{"formula": "gas-phase dissociation BBr3(thf) → BBr3 + THF", "case": "thf: tetrahydrofuran", "xc": "B2GP-PLYP-D3(BJ)//ωB97X-D3(BJ)", "remark": "not checked against measurements", "0 K bond dissociation energy [eV]": 0.85}
{"formula": "gas-phase dissociation CoCl2(PMe3) → CoCl2 + PMe3", "xc": "ωB97M-V//ωB97X-D3(BJ)", "remark": "not checked against measurements", "0 K bond dissociation energy [eV]": 1.29}
{"formula": "the gas-phase dissociation ReO2(OH) → ReO2 + OH", "xc": "ωB97M-V//ωB97X-D3(BJ)", "remark": "not checked against measurements", "0 K bond dissociation energy [eV]": 5.25}
{"formula": "splitting of a free CH3CF2CH3 molecule into neutral CH3CFCH3 and F fragments", "case": "parent molecule: 2,2-difluoropropane", "xc": "ωB97M-V//ωB97X-D3(BJ)", "remark": "not checked against measurements", "0 K bond dissociation energy [eV]": 5.24}
{"formula": "gas-phase dissociation AlH(NMe3) → AlH + NMe3", "xc": "B2GP-PLYP-D3(BJ)//ωB97X-D3(BJ)", "remark": "not checked against measurements", "0 K bond dissociation energy [eV]": 0.72}
{"formula": "splitting of a free InH(OH2) molecule into neutral In(OH2) and H fragments", "xc": "CCSD(T)//ωB97X-D3(BJ)", "remark": "not checked against measurements", "0 K bond dissociation energy [eV]": 2.60}
{"formula": "splitting of a free MoCl4I molecule into neutral MoCl3I and Cl fragments", "xc": "ωB97M-V//ωB97X-D3(BJ)", "remark": "not checked against measurements", "0 K bond dissociation energy [eV]": 1.73}
{"formula": "gas-phase dissociation BCl(NMe2) → BCl + NMe2", "xc": "ωB97M-V//ωB97X-D3(BJ)", "remark": "not checked against measurements", "0 K bond dissociation energy [eV]": 3.56}